Calculated properties

Lead on the phosphorus site (PbP) in Hg2PCl2 (C2/m, #12) (on 1 of 6 sublattice sites) was studied in r2SCAN meta-GGA, where its lattice parameter a equals 9.389 Å, its unit-cell edge length b equals 7.950 Å, its lattice constant c equals 7.737 Å, its mean distance between the dopant and its 4 nearest neighbours equals 2.727 Å and its change in cell volume per atom equals 7.238 %.

Within r2SCAN meta-GGA, bismuth on the zirconium site (BiZr) (next to 6 N) in Zr2Hf2CN3 (P3m1, #156) (on 1 of 8 sublattice sites) is found to have a lattice parameter a of 3.205 Å, a lattice constant c of 11.07 Å, a mean distance between the dopant and its 6 nearest neighbours of 2.454 Å and a change in cell volume per atom of 2.233 %.

Within r2SCAN meta-GGA, AlZn2Ca5 (Fmmm, #69) is found to have a lattice parameter a of 11.20 Å, a unit-cell edge length b of 11.20 Å and a lattice constant c of 15.22 Å.

Within r2SCAN meta-GGA, cobalt on the platinum site (CoPt) in Ga2Ni5Pt (I4/mmm, #139) (on 1 of 4 sublattice sites) is found to have a lattice parameter a of 5.091 Å, a lattice constant c of 7.220 Å, a mean distance between the dopant and its 12 nearest neighbours of 2.500 Å and a change in cell volume per atom of -1.445 %.